{"compound": "cubic ordered GaAs0.75P0.25", "space_group": "P-43m", "system": "gap: own, wavelength: 589, thickness: 500", "method": "PBE with spin-orbit coupling, by independent particles and with the shift to r2SCAN's gap, where absorption reaches 1 per μm", "photon energy at which the absorption coefficient reaches 1 μm⁻¹ with spin-orbit coupling [eV]": 1.28}